With ωB97M-V/SMD//B3LYP-D4 with no outer waters, we obtain for the [SnCl₂(H₂O)₄]2+ cation in aqueous media (octahedral structure, 2S + 1 = 1) a Wiberg bond order from Sn to Cl of 0.80, a lowest Wiberg bond order from Sn to water of 0.36 and a highest Wiberg bond order from Sn to water of 0.38.